First-principles data

rhombohedral MgZnSeTe (space group R3m), substitutional phosphorus on the selenium site, 1 out of 16 | r2SCAN+D3(BJ)-ATM | substitution energy: 2.6 eV
Ti3Sb (space group I4/mmm), neutral Ti vacancy (site 2 of 2), 36-atom cell, Ti-rich | GGA-PBEsol | formation energy: 1.6 eV
(110) tetragonal PtNi2CuAl2 surface (space group P4mm), slab thickness = 4.1 Å | GGA-PBEsol | surface energy: 1.7 J/m²
(11-20) rhombohedral LaIrAs2 surface (space group R-3m), slab thickness = 6.1 Å | r2SCAN meta-GGA | density of states within about 0.2 eV of the Fermi level: 0.607 states/eV per atom